HSE06-D3(BJ)//r2SCAN+rVV10 gives the reaction Cr* + F* + H(Me2amd)(g) → Cr(Me2amd)* + HF(g) (Me2amd = N,N'-dimethylacetamidinate) at a top Cr atom (originally bonded to 5 F) on CrF3(01-12) surface at its five-coordinated site (1.27 nm² cell) (remark: not checked against measurements) a reaction energy of the ligand's uptake of -1.19 eV.
ωB97M-V//r2SCAN+rVV10 predicts that the reaction Ca* + TMEDA(g) → Ca(TMEDA)* (TMEDA = tetramethylethylenediamine) at a top Ca atom (originally bonded to 7 F) on CaF2 (111) surface (1.52 nm² cell) (remark: not checked against measurements) has a reaction energy of the ligand's uptake of -1.00 eV.
rev-vdW-DF2//r2SCAN+rVV10 predicts that the reaction In* + F* + Htfac(g) → In(tfac)* + HF(g) (tfac = trifluoroacetylacetonate) at a top In atom (originally bonded to 3 O and 3 F) on fluorinated bixbyite In2O3(111) with 3.4 F/nm² (1.78 nm² cell) (remark: not checked against measurements; a state may be metastable) has a reaction energy of the ligand's uptake of -0.04 eV.
HSE06-D3(BJ)//r2SCAN+rVV10 gives the reaction Hf(CH3CN)* + CH3CN(g) → Hf(CH3CN)2* at a top Hf atom (originally bonded to 6 F) on HfF4(100) (1.52 nm² cell) (remark: not checked against measurements; a state may be metastable) a reaction energy of the ligand's uptake of -0.93 eV.
r2SCAN+rVV10 gives the reaction Zn(PEt3)* + PEt3(g) → Zn(PEt3)2* at a top Zn atom (originally bonded to 4 Cl) on (100) face of ZnCl2 in the δ phase (1.82 nm² cell) (remark: not checked against measurements) a reaction energy of the ligand's uptake of -0.82 eV.
HSE06-D3(BJ)//r2SCAN+rVV10 predicts that the reaction Hf* + F* + Hdmae(g) → Hf(dmae)* + HF(g) (dmae = 2-dimethylaminoethoxide) at a top Hf atom (originally bonded to 6 F) on HfF4 (100) surface (1.52 nm² cell) (remark: not checked against measurements) has a reaction energy of the ligand's uptake of -1.14 eV.
RPBE//r2SCAN+rVV10 gives the reaction Al(acnac)* + Hacnac(g) → Al(acnac)2* + H* (on O) (acnac = 4-iminopent-2-en-2-olate) at a top Al atom (originally bonded to 3 O) on bare amorphous Al2O3 (1.11 nm² cell) (remark: not checked against measurements; a state may be metastable; crowded by its periodic images; one patch of a glass that a learned potential made) a reaction energy of the ligand's uptake of -1.34 eV.
rev-vdW-DF2//r2SCAN+rVV10 gives the reaction Ga* + F* + SiH4(g) → GaH* + SiH3F(g) at a top Ga atom (originally bonded to 3 N and 3 F) on GaN(0001), with three F for every four top Ga atoms (1.40 nm² cell) (remark: not checked against measurements; the polar slab has an unscreened field) a reaction energy of the ligand's uptake of -0.26 eV.
ωB97M-V//r2SCAN+rVV10 predicts that the reaction Co(OH)* + Cl* + H2O(g) → Co(OH)2* + HCl(g) at a top Co atom (originally bonded to 5 Cl) on CoCl2 (10-14) surface (1.49 nm² cell) (remark: not checked against measurements; a structure isn't fully relaxed) has a reaction energy of the ligand's uptake of 0.44 eV.
r2SCAN+rVV10 predicts that the reaction Y(dmae)* + Hdmae(g) → Y(dmae)2* + H* (on O) (dmae = 2-dimethylaminoethoxide) at a top Y atom (originally bonded to 5 O) on bare bixbyite-type Y2O3(111) (1.94 nm² cell) (remark: not checked against measurements; a state may be metastable) has a reaction energy of the ligand's uptake of -2.14 eV.
rev-vdW-DF2//r2SCAN+rVV10 predicts that the reaction Ga(NH2)* + F* + NH3(g) → Ga(NH2)2* + HF(g) at a top Ga atom (originally bonded to 3 F and 2 O) on fluorinated β-Ga2O3(010), with 11.6 F per nm² (1.37 nm² cell) (remark: not checked against measurements; the surface is metastable, as it has a lower form) has a reaction energy of the ligand's uptake of -0.14 eV.
rev-vdW-DF2//r2SCAN+rVV10 predicts that the reaction Si* + F* + Htfac(g) → Si(tfac)* + HF(g) (tfac = trifluoroacetylacetonate) at a top Si atom (originally bonded to 3 N and 1 F) on β-Si3N4(0001) with 6.0 F and 6.0 NH per nm² (1.50 nm² cell) (remark: not checked against measurements) has a reaction energy of the ligand's uptake of 0.60 eV.
ωB97M-V//r2SCAN+rVV10 gives the reaction Mn(NH2)* + Cl* + NH3(g) → Mn(NH2)2* + HCl(g) at a top Mn atom (originally bonded to 5 Cl) on MnCl2 (10-14) surface (1.58 nm² cell) (remark: not checked against measurements) a reaction energy of the ligand's uptake of 1.05 eV.
RPBE//r2SCAN+rVV10 predicts that the reaction Mg(OiPr)* + iPrOH(g) → Mg(OiPr)2* + H* (on O) at a top Mg atom (originally bonded to 5 O) on bare MgO(100) (1.41 nm² cell) (remark: not checked against measurements; a state may be metastable) has a reaction energy of the ligand's uptake of -0.58 eV.
RPBE//r2SCAN+rVV10 predicts that the reaction Ag(py)* + pyridine(g) → Ag(py)2* (py = pyridine) at a top Ag atom (originally bonded to 4 Cl) on AgCl (100) surface (1.81 nm² cell) (remark: not checked against measurements; a state may be metastable; the whole slab distorted, so it may not be the real surface) has a reaction energy of the ligand's uptake of -0.03 eV.
rev-vdW-DF2//r2SCAN+rVV10 gives the reaction ZrBr3* + F* + HBr(g) → ZrBr4* + HF(g) at a top Zr atom (originally bonded to 6 F) on β-ZrF4(-111) slab (1.80 nm² cell) (remark: not checked against measurements; a state may be metastable) a reaction energy of the ligand's uptake of 0.94 eV.
RPBE//r2SCAN+rVV10 predicts that the reaction Cd* + F* + SiI4(g) → CdI* + SiFI3(g) at a top Cd atom (originally bonded to 7 F) on CdF2 (111) surface (1.50 nm² cell) (remark: not checked against measurements) has a reaction energy of the ligand's uptake of -1.33 eV.
RPBE//r2SCAN+rVV10 predicts that the reaction Al* + F* + CH3SH(g) → Al(SCH3)* + HF(g) at a top Al atom (originally bonded to 6 F) on 6-coordinate surface site on α-AlF3(01-12) (1.92 nm² cell) (remark: not checked against measurements) has a reaction energy of the ligand's uptake of 1.10 eV.
RPBE//r2SCAN+rVV10 gives the reaction Hf* + F* + Si(CH3)3(OCH3)(g) → Hf(OCH3)* + SiF(CH3)3(g) at a top Hf atom (originally bonded to 6 F; already out on the surface, 6.3 Å from its lattice site) on fluorinated m-HfO2(-111) with 18.3 F/nm² (in a rebuilt form of the surface, 1.31 nm² cell) (remark: not checked against measurements; includes a rearrangement of the surface; the surface has many rebuilt forms, and lower ones may exist; the surface is metastable, as it has a lower form) a reaction energy of the ligand's uptake of 0.82 eV.
r2SCAN+rVV10 gives the reaction Ga(OH)2* + F* + H2O(g) → Ga(OH)3* + HF(g) at a top Ga atom (originally bonded to 5 F) on GaF3(01-12) at its fivefold site (2.01 nm² cell) (remark: not checked against measurements) a reaction energy of the ligand's uptake of 0.09 eV.
RPBE//r2SCAN+rVV10 predicts that the reaction In* + CH3CN(g) → In(CH3CN)* at a top In atom (originally bonded to 6 F) on InF3(01-12) (1.17 nm² cell) (remark: not checked against measurements) has a reaction energy of the ligand's uptake of -0.31 eV.
ωB97M-V//r2SCAN+rVV10 gives the reaction Sn(NH3)* + NH3(g) → Sn(NH3)2* at a top Sn atom (originally bonded to 5 O and 1 F) on surface-fluorinated rutile-type SnO2(110) with an areal F density of 9.3 nm⁻² (1.29 nm² cell) (remark: not checked against measurements; a state may be metastable; sensitive to the slab's thickness) a reaction energy of the ligand's uptake of 0.52 eV.
HSE06-D3(BJ)//r2SCAN+rVV10 predicts that the reaction Sc* + F* + HCOOH(g) → Sc(HCOO)* + HF(g) at a top Sc atom (originally bonded to 6 F) on ScF3(100) at its sixfold site (1.62 nm² cell) (remark: not checked against measurements) has a reaction energy of the ligand's uptake of -0.73 eV.
HSE06-D3(BJ)//r2SCAN+rVV10 gives the reaction Ti(Me2amd)* + F* + H(Me2amd)(g) → Ti(Me2amd)2* + HF(g) (Me2amd = N,N'-dimethylacetamidinate) at a top Ti atom (originally bonded to 4 O and 2 F) on fluorinated anatase TiO2(101) surface bearing 10.3 F per nm² (1.16 nm² cell) (remark: not checked against measurements; a state may be metastable) a reaction energy of the ligand's uptake of 0.52 eV.